DFT results

Task: estimate the r2SCAN+rVV10 result for a free-standing (010) slab of monoclinic (P21/c) Hf0.5Zr0.5O2 with 3 cation layers (Hf and Zr in alternate planes, bare) (remark: the same calculation in HSE06 missed its lab check; it may have no barrier to the lower form; only metastable; the k-mesh can miss a band edge).
Answer: ionization energy (IE) from the bulk VBM to the higher of the two faces' vacuum levels 7.87 eV and ionization energy from the bulk VBM at the surface with the lower vacuum level 7.51 eV

Task: estimate the one-shot HSE06 on r2SCAN+rVV10 orbitals and geometries result for a t-HfO2 (101) slab in vacuum (P42/nmc, 5 cation layers) (indexed on a 3.6 × 3.6 × 5.2 Å cell, at -3% biaxial strain, bare) (remark: this method missed its lab check; the k-mesh can miss a band edge).
Answer: mean bulk-based ionization potential (IP) of the top and bottom surfaces 8.65 eV

Q: What does r2SCAN+rVV10 give for an unsupported (10-10) nanosheet of 6 cation layers taken from the wurtzite polymorph of AlN (P6_3mc) (2×1 cell, with 3 H2O taken up on each face per 31 Å² cell) (remark: the same calculation in HSE06 missed its lab check; some molecules are loosely bound and turn easily; sensitive to the arrangement of H; the k-mesh can miss a band edge)?
A: The mean bulk-based ionization potential (IP) of the top and bottom surfaces is 6.46 eV.

Task: estimate the r2SCAN+rVV10 result for a slab model of the orthorhombic Pca21 ZrO2 (111) surface (free-standing, 3 cation layers) (polar axis c, with 4 H2O taken up on each face per 46 Å² cell) (remark: the same calculation in HSE06 missed its lab check; some molecules are loosely bound and turn easily; sensitive to the arrangement of H; the k-mesh can miss a band edge).
Answer: IP (bulk VBM, P⁺ surface) 5.59 eV and IP (bulk VBM, P⁻ surface) 6.09 eV

Task: estimate the r2SCAN+rVV10 result for free-standing α-Al2O3 in the corundum structure (R-3c, (11-20) slab, thickness = 6 cation layers) (indexed on a 4.8 × 4.8 × 13.0 Å cell, in-plane lattice relaxed, with areas as cut, bare) (remark: the same calculation in HSE06 missed its lab check; the k-mesh can miss a band edge).
Answer: mean bulk-based ionization potential (IP) of the top and bottom surfaces 8.85 eV

Q: What does r2SCAN+rVV10 give for a free-standing (001) film of 6 cation layers cut from polar orthorhombic (Pca21) ZrO2 (polar axis c, 1×2 cell, with 2 × (OH⁻ added on the positive face and H⁺ added on the negative face), doped with 1 Ge for Zr per 53 Å² cell, dopants in the outermost cation layer at the polarization's positive face) (remark: not checked against measurements; sensitive to the arrangement of H; the k-mesh can miss a band edge)?
A: The ionization potential E_vac − E_VBM at the positively polarized surface is 6.74 eV, the ionisation energy at the polarisation's negative face is 5.92 eV, the electron affinity (positive polarization face) is 2.63 eV, the electron affinity of the negative polar surface is 1.81 eV and the calculated E_g (counting any surface states) is 4.1 eV.

Q: What does one-shot HSE06 on r2SCAN+rVV10 orbitals and geometries give for an isolated MgO(110) slab of 10 cation planes built from the B1 (Fm-3m) phase (2×2 cell, with 1 × (3 O replaced by 2 N) on each face per 50 Å² cell) (remark: this method missed its lab check; the k-mesh can miss a band edge)?
A: The mean bulk-based ionization potential (IP) of the top and bottom surfaces is 6.46 eV.

Q: What does r2SCAN+rVV10 give for a free-standing (001) film of 6 cation layers cut from brookite (Pbca) TiO2 (indexed on a 9.2 × 5.4 × 5.1 Å cell, with 3 H2O taken up on each face per 50 Å² cell) (remark: the same calculation in HSE06 missed its lab check; sensitive to the arrangement of H; the k-mesh can miss a band edge)?
A: The mean bulk-based ionization potential (IP) of the top and bottom surfaces is 6.91 eV.

Task: estimate the r2SCAN+rVV10 result for a free-standing (101) film of 4 cation layers cut from rutile (P42/mnm) GeO2 (bare) (remark: the same calculation in HSE06 missed its lab check; the k-mesh can miss a band edge).
Answer: mean bulk-based ionization potential (IP) of the top and bottom surfaces 7.76 eV